Computed values

MGGAC gives a neutral Ag vacancy in Y3Pd3Ag2 (P63/mcm) (32-atom cell) a density of states within about 0.4 eV of the Fermi level of 0.585 states/eV per atom.
optB88-vdW gives a Pt dopant on a Ni site in ruthenium nickel boride (Ru2NiB2) (P4/mbm, tetragonal) (1 out of 8) (remark: doubtful: it includes the strain energy of another functional's geometry) a substitution energy of 0.9 eV.
DFT-PBEsol predicts that PtPdTe3Se (P3m1, trigonal) has a density of states within about 0.2 eV of the Fermi level of 0.503 states/eV per atom.
DFT-PBEsol gives a C dopant on a S site in NiAs-type TiS (1 out of 18) a density of states within about 0.4 eV of the Fermi level of 0.574 states/eV per atom.
DFT-HSE06 gives sodium gallium oxide (NaGaO2) (I-42d, tetragonal) a lattice constant a of 5.138 Å, a lattice constant c of 7.919 Å, a density of 3.962 g/cm³, a mean distance to the nearest neighbour of 1.971 Å and a shortest distance between two atoms of 1.849 Å. When NaGaO2 (β-NaFeO2 type, Pna21) is measured, the density is 3.91 g/cm³.
r²SCAN+SOC gives a (110)-oriented surface of hafnium tantalum carbide (HfTa4C5) (I4/m, tetragonal) (t_film = 10.0 Å) a work function of 3.8 eV.
DFT-r2SCAN gives a Nb dopant on a Sc site (next to 4 Ga, 3 Pd and 1 Rh) in Sc-Rh-Pd-Ga compound Sc4RhPdGa2 (R-3m, rhombohedral) (1 out of 16) a substitution energy of 1.3 eV.
DFT-HSE06 predicts that delta′-NbN (P63/mmc, hexagonal) has a density of states within about 0.4 eV of the Fermi level of 0.150 states/eV per atom.
DFT-PBEsol predicts that a neutral Li interstitial in TiSi3C4 (Amm2, orthorhombic) (64-atom supercell, elemental reference states) has a formation energy of 0.8 eV.
rMS-RPBEl gives a 3R-CaGe2(11-20) slab (R-3m, rhombohedral) (t_film = 9.9 Å) a work function of 3.5 eV.
PET-OMAD-S (machine-learned potential) gives the Sr-Pt-Au-Sn compound SrPtAuSn2 (P4/nmm, tetragonal) (remark: without LO-TO splitting) a highest zone-center phonon of 192 cm⁻¹.
DFT-HSE06 gives a (100)-oriented surface of rubidium lead oxide (Rb2PbO3) (Pnma, orthorhombic) (t_film = 9.1 Å) a surface energy of 0.9 J/m².
DFT-r2SCAN gives strontium silver silicide (SrAgSi) (P63/mmc, hexagonal) a density of states within about 0.4 eV of the Fermi level of 0.689 states/eV per atom.
DFT-r2SCAN predicts that a (110)-oriented surface of strontium silver oxide (SrAgO2) (C2/m, monoclinic) (t_film = 14.3 Å) has a mean distance to the nearest neighbour of 2.142 Å, a distance between the film's outermost nuclei of 13.43 Å and a shortest distance between two atoms of 1.957 Å.
LAK predicts that CsKLaBiSe4 (P2/m, monoclinic) has an energy of mixing from Cs2LaBiSe4 and K2LaBiSe4 in the P2/m structure of 24.76 meV/atom.
DFT-r2SCAN gives a (110)-oriented surface of Co-Ni-Cu compound CoNi5Cu4 (P4/mmm, tetragonal) (t_film = 7.0 Å) a surface energy of 2.2 J/m².
rSCAN predicts that Ag2HgGeTe4 (I-4, tetragonal) (remark: doubtful: the gap is so narrow that the bands may be crossed or inverted) has a calculated band gap of 0.1 eV.
DFT (LDA) gives a Re dopant on a Ti site in C15 TiCo2 (Fd-3m, cubic) (doped with 12.5% rhenium) a density of states within about 0.4 eV of the Fermi level of 1.476 states/eV per atom, a net spin moment of the cell of 0.008 μB and a largest spin moment on one atom of 0.001 μB.
DFT-HSE06 gives ScTa5Nb10C8 (Cm) (far pair) a density of states within about 0.4 eV of the Fermi level of 0.301 states/eV per atom.
BEEF-vdW predicts that the Th-Cd compound ThCd2 (P6/mmm, hexagonal) (remark: doubtful) has a density of states within about 0.2 eV of the Fermi level of 0.890 states/eV per atom and a mean Fermi velocity of 4.116 10⁵ m/s.
optB88-vdW predicts that a (100)-oriented surface of Ba-Ir-Sn compound BaIr2Sn2 (I4/mmm, tetragonal) (t_film = 6.7 Å) has a work function of 3.1 eV.
r²SCAN+SOC gives a (100)-oriented surface of Y-Zn-Al compound Y8ZnAl2 (C2/m, monoclinic) (t_film = 8.8 Å) a work function of 3.2 eV.
DFT-PBEsol predicts that a Sb dopant on a Mg site (site 3 of 3) in Mg4STe3 (Pmn21, orthorhombic) (1 out of 16) has a net spin moment of the cell of 1 μB and a largest spin moment on one atom of 0.335 μB.
DFT-HSE06 predicts that a neutral O interstitial in sodium beryllium arsenide (NaBe4As3) (R-3m, rhombohedral) (32-atom supercell, elemental reference states) (remark: doubtful: it includes the strain energy of another functional's geometry) has a formation energy of -2.1 eV.